ωB97M-V//ωB97X-D3(BJ) predicts that gaseous InMe2(SMe2) (name: (dimethyl sulfide)dimethylindium) (remark: not checked against measurements) has a first adiabatic ionization energy of 5.03 eV.
ωB97M-V//ωB97X-D3(BJ) gives gaseous AsCl(SH) (name: chloro(sulfanyl)arsenic) (remark: not checked against measurements) a first adiabatic ionization energy of 7.95 eV.
r2SCAN-D4//ωB97X-D3(BJ) gives gaseous CF2=C=CF2 (name: tetrafluoroallene) a first adiabatic ionization energy of 9.73 eV.
ωB97M-V//ωB97X-D3(BJ) gives gaseous FeCp(SiH3)(CO)2 (name: dicarbonyl(cyclopentadienyl)(silyl)iron) (remark: not checked against measurements; the double hybrid and the other functionals disagree) a first adiabatic ionization energy of 7.41 eV.
B2GP-PLYP-D3(BJ)//ωB97X-D3(BJ) predicts that gaseous AlF3(CO) (name: carbonyltrifluoroaluminium) (remark: not checked against measurements; DFT may falsely share the charge between the ion's pieces) has a first adiabatic ionization energy (cation fragmented but still loosely held together) of 12.85 eV.
B2GP-PLYP-D3(BJ)//ωB97X-D3(BJ) predicts that gaseous SbH2(NEtMe) (name: (ethylmethylamido)dihydridoantimony) (remark: not checked against measurements; the ion is at best metastable) has a first adiabatic ionization energy of 7.48 eV, an EA_ad of -0.29 eV and a vertical photodetachment energy of the anion of 0.91 eV.
ωB97M-V//ωB97X-D3(BJ) gives gaseous VCl2(OEt) (name: dichloro(ethoxo)vanadium) (remark: not checked against measurements) a first adiabatic ionization energy of 8.57 eV.
ωB97M-V//ωB97X-D3(BJ) gives gaseous MoO2Cl(NEtMe) (name: chloro(ethylmethylamido)dioxomolybdenum) (remark: not checked against measurements; the ion is at best metastable) a first adiabatic ionization energy of 8.91 eV.
ωB97M-V//ωB97X-D3(BJ) gives gaseous Hf(CH2tBu)Cl2 (name: dichloro(neopentyl)hafnium) (remark: not checked against measurements) an adiabatic ionization energy (AIE) including structural rearrangement of the cation of 6.13 eV.
B2GP-PLYP-D3(BJ)//ωB97X-D3(BJ) predicts that gaseous H2O (name: water) (remark: not checked against measurements) has a first adiabatic ionization energy of 12.48 eV.
r2SCAN-D4//ωB97X-D3(BJ) predicts that gaseous BHMe2 (name: dimethylborane) has a first adiabatic ionization energy of 9.90 eV.
ωB97M-V//ωB97X-D3(BJ) gives gaseous LaCl2Br (name: bromodichlorolanthanum) (remark: not checked against measurements) a first adiabatic ionization energy of 9.74 eV, a vertical EA of 1.32 eV, an EA_ad of 1.41 eV and a vertical photodetachment energy of the anion of 1.54 eV.
ωB97M-V//ωB97X-D3(BJ) predicts that gaseous SbH(NHMe) (name: hydrido(methylamido)antimony) (remark: not checked against measurements) has a first adiabatic ionization energy of 6.97 eV.
ωB97M-V//ωB97X-D3(BJ) gives gaseous Fe(NO)2 (name: dinitrosyliron) (remark: not checked against measurements; unsure, as CCSD(T) disagrees; spin-contaminated) a first adiabatic ionization energy of 8.04 eV.
r2SCAN-D4//ωB97X-D3(BJ) gives gaseous MoFCl (name: chlorofluoromolybdenum) (remark: not checked against measurements) a first adiabatic ionization energy of 8.64 eV, a vertical EA of 1.19 eV, an EA_ad of 1.87 eV and a vertical photodetachment energy of the anion of 2.40 eV.
B2GP-PLYP-D3(BJ)//ωB97X-D3(BJ) gives gaseous SF4 (name: sulfur tetrafluoride) a first adiabatic ionization energy of 11.72 eV and an EA_ad of 1.67 eV.
ωB97M-V//ωB97X-D3(BJ) gives gaseous SiF2(OPh) (name: difluoro(phenoxo)silicon) (remark: not checked against measurements) a first adiabatic ionization energy of 7.75 eV.
PBE0-D3(BJ)//ωB97X-D3(BJ) predicts that gaseous FeS (name: iron monosulfide) (remark: not checked against measurements; a ground state's spin is unsure) has a first adiabatic ionization energy of 8.08 eV, an EA_ad of 1.79 eV and a vertical photodetachment energy of the anion of 1.87 eV.
PBE0-D3(BJ)//ωB97X-D3(BJ) predicts that gaseous ZnMe(CH2Ph) (name: (benzyl)(methyl)zinc) (remark: not checked against measurements) has a first adiabatic ionization energy of 7.46 eV.
r2SCAN-D4//ωB97X-D3(BJ) gives gaseous AlBr (name: aluminium monobromide) a first adiabatic ionization energy of 8.80 eV.
ωB97M-V//ωB97X-D3(BJ) gives gaseous SiBrI3 (name: bromotriiodosilane) (remark: not checked against measurements) an adiabatic ionization energy (AIE) including structural rearrangement of the cation of 9.24 eV, a vertical EA of 0.71 eV, an EA_ad of 1.72 eV and a vertical photodetachment energy of the anion of 2.77 eV.
PBE0-D3(BJ)//ωB97X-D3(BJ) predicts that gaseous Si(SiH3)F2 (name: difluoro(silyl)silicon) has a first adiabatic ionization energy of 7.57 eV.
ωB97M-V//ωB97X-D3(BJ) predicts that gaseous InF3(NCMe) (name: (acetonitrile)trifluoroindium) (remark: not checked against measurements) has a first adiabatic ionization energy of 11.31 eV, a vertical EA of 0.02 eV, an adiabatic electron affinity (AEA) with the anion as a loose complex of fragments of 1.96 eV and a vertical detachment energy of the anion (weakly bound fragments) of 4.23 eV.
CCSD(T)//ωB97X-D3(BJ) gives gaseous FeO(OH) (name: hydroxooxoiron) (remark: not checked against measurements; a ground state's spin is unsure; spin-contaminated) a first adiabatic ionization energy of 9.68 eV.